Compound & Symmetry & Method & Result & measured \\
\hline
Rh3Te4 & C2/m & r2SCAN+rVV10 & mass density 8.64 g cm⁻³; cohesive energy E$_c$ 4.34 eV atom⁻¹; density of states at the Fermi level 0.29 per eV per atom & - \\
copper scandium chloride CuScCl$_4$ & I4$_1$/a, #88 & r2SCAN+D4 & mass density 3.43 g cm⁻³; decomposition energy (negative if stable) 123 meV per atom & - \\
ordered Cd$_{0.25}$Zn$_{0.75}$S & P$\bar{4}$3m, #215 & r2SCAN meta-GGA & mass density 4.33 g cm⁻³; decomposition energy (negative if stable) 18 meV per atom; cohesive energy E$_c$ 3.08 eV atom⁻¹ & - \\
scandium tantalum carbide ScTaC$_2$ & R$\bar{3}$m, #166 & r2SCAN meta-GGA & mass density 8.87 g cm⁻³; cohesive energy E$_c$ 7.63 eV atom⁻¹; density of states at the Fermi level 0.12 per eV per atom & - \\
strontium phosphide Sr$_3$P$_4$ & Fdd2, #43 & r2SCAN+rVV10 & mass density 3.56 g cm⁻³; decomposition energy (negative if stable) -21 meV per atom; cohesive energy E$_c$ 4.02 eV atom⁻¹ & - \\
Li-Sc-Cd-Al compound LiSc$_2$Cd$_4$Al & P4/mmm, #123 & DFT (PBEsol) & mass density 6.21 g cm⁻³; density of states at the Fermi level 0.33 per eV per atom & - \\
PrPd2Hg4Tl3 & Amm2, No. 38 & r2SCAN+rVV10 & mass density 12.88 g cm⁻³; decomposition energy (negative if stable) 48 meV per atom; density of states at the Fermi level 0.40 per eV per atom & - \\
YSe$_2$S & Cmcm, #63 & r2SCAN+rVV10 & mass density 5.29 g cm⁻³; cohesive energy E$_c$ 4.69 eV atom⁻¹; density of states at the Fermi level 0.145 per eV per atom & - \\
lithium thorium copper phosphide LiThCuP$_2$ & P3m1, #156 & r2SCAN meta-GGA & mass density 6.38 g cm⁻³; cohesive energy E$_c$ 4.67 eV atom⁻¹ & - \\
CaLaH5 & R-3m & r2SCAN meta-GGA & mass density 3.56 g cm⁻³; decomposition energy (negative if stable) 33 meV per atom; cohesive energy E$_c$ 3.18 eV atom⁻¹ & - \\
MgAg3 & Imma & r2SCAN meta-GGA & mass density 8.23 g cm⁻³; decomposition energy (negative if stable) 22 meV per atom; cohesive energy E$_c$ 2.69 eV atom⁻¹; density of states at the Fermi level 0.26 per eV per atom & - \\
potassium copper tantalum selenide KCu$_2$TaSe$_4$ & Ama2, #40 & r2SCAN+rVV10 & mass density 5.44 g cm⁻³; decomposition energy (negative if stable) -2 meV per atom; cohesive energy E$_c$ 4.37 eV atom⁻¹ & - \\
hafnium niobium telluride Hf$_2$NbTe$_2$ & I4/mmm, #139 & vdW-DF3-opt2 & mass density 9.91 g cm⁻³; decomposition energy (negative if stable) -25 meV per atom; density of states at the Fermi level 0.47 per eV per atom & - \\
cubic perovskite potassium niobate & - & r2SCAN meta-GGA & mass density 4.68 g cm⁻³; decomposition energy (negative if stable) 9 meV per atom; cohesive energy E$_c$ 5.93 eV atom⁻¹ & density = 4.634 g/cm³ (cubic perovskite, calculated from crystal structure) \\
Yb3InN & Pm-3m & r2SCAN meta-GGA & mass density 9.75 g cm⁻³; decomposition energy (negative if stable) -15 meV per atom; cohesive energy E$_c$ 3.65 eV atom⁻¹; density of states at the Fermi level 3.11 per eV per atom & - \\
NiAs-type magnesium telluride & P6$_3$/mmc, #194 & r2SCAN+rVV10 & mass density 4.85 g cm⁻³; decomposition energy (negative if stable) 23 meV per atom; cohesive energy E$_c$ 3.17 eV atom⁻¹ & MgTe (phase not stated): density = 3.86 g/cm³, cohesive energy = 571 kJ/mol (heats of formation) \\
Na2ThF6 & P321 & r2SCAN+rVV10 & mass density 5.66 g cm⁻³; decomposition energy (negative if stable) -36 meV per atom; cohesive energy E$_c$ 5.43 eV atom⁻¹ & - \\
NaTaXe2Cl6 & Fm-3m & r2SCAN+rVV10 & mass density 3.74 g cm⁻³; decomposition energy (negative if stable) 64 meV per atom; cohesive energy E$_c$ 3.14 eV atom⁻¹ & - \\
Ba-Rh-Pd compound Ba$_2$Rh$_3$Pd & R$\bar{3}$m, #166 & DFT (PBEsol) & mass density 9.69 g cm⁻³; density of states at the Fermi level 1.17 per eV per atom & - \\
AuSiAs & Cmc21 & r2SCAN meta-GGA & mass density 7.18 g cm⁻³; cohesive energy E$_c$ 3.70 eV atom⁻¹; density of states at the Fermi level 0.023 per eV per atom & - \\
sodium zirconium selenide Na$_2$Zr$_5$Se$_8$ & C2/m, #12 & r2SCAN meta-GGA & mass density 5.63 g cm⁻³; decomposition energy (negative if stable) 92 meV per atom; cohesive energy E$_c$ 4.87 eV atom⁻¹; density of states at the Fermi level 0.52 per eV per atom & - \\
gamma-lead orthovanadate & - & r2SCAN+rVV10 & mass density 7.61 g cm⁻³; decomposition energy (negative if stable) 15 meV per atom; cohesive energy E$_c$ 5.32 eV atom⁻¹ & - \\
Li$_3$NiNCl & Pmm2, #25 & r2SCAN meta-GGA & mass density 2.54 g cm⁻³; cohesive energy E$_c$ 3.50 eV atom⁻¹; density of states at the Fermi level 0.20 per eV per atom & - \\
lanthanum scandium aluminum hydride La$_3$ScAl$_2$H$_{18}$ & P$\bar{3}$, #147 & r2SCAN meta-GGA & mass density 3.74 g cm⁻³ & - \\
Li-Zn-In compound Li$_2$ZnIn$_2$ & R$\bar{3}$m, #166 & r2SCAN meta-GGA & mass density 5.47 g cm⁻³; decomposition energy (negative if stable) 113 meV per atom; cohesive energy E$_c$ 2.09 eV atom⁻¹; density of states at the Fermi level 0.29 per eV per atom & - \\
calcium magnesium zinc arsenide CaMgZn$_4$As$_4$ & P$\bar{3}$m1, #164 & r2SCAN meta-GGA & mass density 5.22 g cm⁻³; decomposition energy (negative if stable) 3 meV per atom; cohesive energy E$_c$ 2.73 eV atom⁻¹ & - \\
ordered Na$_{0.5}$Li$_{0.5}$BaSb & Pmn2$_1$, #31 & r2SCAN meta-GGA & mass density 4.59 g cm⁻³; decomposition energy (negative if stable) 20 meV per atom; cohesive energy E$_c$ 3.06 eV atom⁻¹ & - \\
beta-lithium phosphate & Pmn2$_1$, #31 & r2SCAN+rVV10 & mass density 2.54 g cm⁻³; decomposition energy (negative if stable) -156 meV per atom; cohesive energy E$_c$ 5.09 eV atom⁻¹ & density = 2.478 g/cm³ (lithiophosphate) \\
GaH2Br5 & P1 & r2SCAN+D4 & mass density 3.52 g cm⁻³; decomposition energy (negative if stable) 13 meV per atom & - \\
ThReAl & Imm2 & r2SCAN+rVV10 & mass density 12.45 g cm⁻³; cohesive energy E$_c$ 6.32 eV atom⁻¹; density of states at the Fermi level 0.725 per eV per atom & - \\
LiPaN2 & R-3m & rev-vdW-DF2 & mass density 9.11 g cm⁻³ & - \\
CuPS & Pnma & r2SCAN meta-GGA & mass density 4.05 g cm⁻³; decomposition energy (negative if stable) 3 meV per atom; cohesive energy E$_c$ 3.71 eV atom⁻¹; density of states at the Fermi level 0.04 per eV per atom & - \\